crystal & space group & theory & result & lab value \\
\hline
rhombohedral K$_{4}$P$_{2}$Zn & R$\bar{3}$m, rhombohedral & Boltzmann equation in r2SCAN+rVV10 & wave-like tunneling fraction of the lattice thermal conductivity at 300 K from the Boltzmann transport equation with r2SCAN 9.14 %; ratio of maximum to minimum directional lattice thermal conductivity at 300 K from the Boltzmann transport equation with the r2SCAN functional 1.20; lowest directional κ$_L$ at 300 K (r2SCAN, phonon BTE) 1.41 W/m·K; mean ratio of phonon line width to phonon frequency at 300 K (DFT-BTE, r2SCAN) 4.28 %; direction-averaged lattice thermal conductivity κ$_L$ at 300 K from dispersion-corrected r2SCAN 1.6 W/m·K & - \\
chalcopyrite AlAgS$_2$ & No. 122 & Boltzmann equation in r2SCAN & wave-like tunneling fraction of the lattice thermal conductivity at 300 K from the Boltzmann transport equation with r2SCAN 15.36 %; ratio of maximum to minimum directional lattice thermal conductivity at 300 K from the Boltzmann transport equation with the r2SCAN functional 1.06; lowest directional κ$_L$ at 300 K (r2SCAN, phonon BTE) 1.08 W/m·K; mean ratio of phonon line width to phonon frequency at 300 K (DFT-BTE, r2SCAN) 4.23 %; r2SCAN direction-averaged lattice thermal conductivity κ$_L$ at 300 K 1.1 W/m·K & - \\
AgCuGa$_2$Te$_2$Se$_2$ & C2 & Boltzmann equation in r2SCAN+rVV10 & wave-like tunneling fraction of the lattice thermal conductivity at 300 K from the Boltzmann transport equation with r2SCAN 4.47 %; κ$_L$,max/κ$_L$,min (r2SCAN+vdW, 300 K) 1.31; lowest directional κ$_L$ at 300 K (r2SCAN+vdW) 1.92 W/m·K; r2SCAN+vdW average phonon linewidth-to-frequency ratio at 300 K 3.0 %; average κ$_L$ at 300 K (BTE, r2SCAN) 2.21 W/m·K & - \\
orthorhombic MgSiO$_3$ perovskite & - & Boltzmann equation in r2SCAN & wave-like tunneling fraction of the lattice thermal conductivity at 300 K from the Boltzmann transport equation with r2SCAN 5.32 %; κ$_{ph}$ anisotropy (most conductive over least conductive direction) at T = 300 K in r2SCAN 1.08; lattice thermal conductivity along the least conductive direction at 300 K (r2SCAN) 14.89 W/m·K; mean relative phonon linewidth at 300 K (r2SCAN) 1.2 %; average κ$_L$ at 300 K (BTE, r2SCAN) 15.65 W/m·K & thermal conductivity = 5.1 W/(m K) (perovskite, polycrystal, 298 K, thermal diffusivity) \\
InBi$_3$S$_6$ & No. 160 & Boltzmann equation in r2SCAN+rVV10 & wave-like tunneling fraction of the lattice thermal conductivity at 300 K from the Boltzmann transport equation with r2SCAN 17.55 %; r2SCAN+vdW average phonon linewidth-to-frequency ratio at 300 K 5.8 %; average κ$_L$ at 300 K (BTE, r2SCAN) 1.46 W/m·K & - \\
SnSc$_2$Te$_4$ & No. 12 & Boltzmann equation in r2SCAN+rVV10 & wave-like tunneling fraction of the lattice thermal conductivity at 300 K from the Boltzmann transport equation with r2SCAN 8.06 %; mean ratio of phonon line width to phonon frequency at 300 K (DFT-BTE, r2SCAN) 2.86 % & - \\
SnMgCu$_2$Te$_4$ & No. 121 & Boltzmann equation in r2SCAN+rVV10 & wave-like tunneling fraction of the lattice thermal conductivity at 300 K from the Boltzmann transport equation with r2SCAN 1.17 %; ratio of maximum to minimum directional lattice thermal conductivity at 300 K from the Boltzmann transport equation with the r2SCAN functional 1.25; lowest directional κ$_L$ at 300 K (r2SCAN, phonon BTE) 5.23 W/m·K; mean ratio of phonon line width to phonon frequency at 300 K (DFT-BTE, r2SCAN) 1.54 %; average κ$_L$ at 300 K (BTE, r2SCAN) 6.10 W/m·K & - \\
La$_2$SrSe$_4$ & No. 122 & Boltzmann equation in r2SCAN+rVV10 & wave-like tunneling fraction of the lattice thermal conductivity at 300 K from the Boltzmann transport equation with r2SCAN 12.00 %; ratio of maximum to minimum directional lattice thermal conductivity at 300 K from the Boltzmann transport equation with the r2SCAN functional 1.02; lowest directional κ$_L$ at 300 K (r2SCAN, phonon BTE) 1.75 W/m·K; mean ratio of phonon line width to phonon frequency at 300 K (DFT-BTE, r2SCAN) 1.30 %; average κ$_L$ at 300 K (BTE, r2SCAN) 1.76 W/m·K & - \\
PKU-5 (Al4B6O15) & - & Boltzmann equation in r2SCAN & wave-like tunneling fraction of the lattice thermal conductivity at 300 K from the Boltzmann transport equation with r2SCAN 2.84 %; κ$_{ph}$ anisotropy (most conductive over least conductive direction) at T = 300 K in r2SCAN 2.25; lattice thermal conductivity along the least conductive direction at 300 K (r2SCAN) 10.72 W/m·K; mean relative phonon linewidth at 300 K (r2SCAN) 0.8 %; average κ$_L$ at 300 K (BTE, r2SCAN) 15.20 W/m·K & - \\
orthorhombic MgSiN2 & Pna21 & Boltzmann equation in r2SCAN & wave-like tunneling fraction of the lattice thermal conductivity at 300 K from the Boltzmann transport equation with r2SCAN 0.53 %; ratio of maximum to minimum directional lattice thermal conductivity at 300 K from the Boltzmann transport equation with the r2SCAN functional 1.13; lowest directional κ$_L$ at 300 K (r2SCAN, phonon BTE) 53.70 W/m·K; mean ratio of phonon line width to phonon frequency at 300 K (DFT-BTE, r2SCAN) 0.41 %; average κ$_L$ at 300 K (BTE, r2SCAN) 58.37 W/m·K; r2SCAN orientationally averaged lattice thermal conductivity κ$_{lat}$ for 20 nm grains at 300 K 10.39 W/m·K & thermal conductivity = 23 W/(m K) (ceramic, 300 K) \\
InGeO$_3$ & No. 162 & Boltzmann equation in r2SCAN & wave-like tunneling fraction of the lattice thermal conductivity at 300 K from the Boltzmann transport equation with r2SCAN 1.00 %; ratio of maximum to minimum directional lattice thermal conductivity at 300 K from the Boltzmann transport equation with the r2SCAN functional 1.85; lowest directional κ$_L$ at 300 K (r2SCAN, phonon BTE) 12.70 W/m·K; mean relative phonon linewidth at 300 K (r2SCAN) 1.1 %; r2SCAN direction-averaged lattice thermal conductivity κ$_L$ at 300 K 19.9 W/m·K & - \\
Ca4Te3S & R3m & Boltzmann equation in r2SCAN+rVV10 & wave-like tunneling fraction of the lattice thermal conductivity at 300 K from the Boltzmann transport equation with r2SCAN 6.74 %; ratio of maximum to minimum directional lattice thermal conductivity at 300 K from the Boltzmann transport equation with the r2SCAN functional 3.05; lowest directional κ$_L$ at 300 K (r2SCAN, phonon BTE) 0.57 W/m·K; mean ratio of phonon line width to phonon frequency at 300 K (DFT-BTE, r2SCAN) 3.14 %; average κ$_L$ at 300 K (BTE, r2SCAN) 1.35 W/m·K; orientationally averaged lattice contribution to the thermal conductivity for a crystallite size of 20 nm at 300 K (vdW-corrected r2SCAN) 0.970 W/m·K & - \\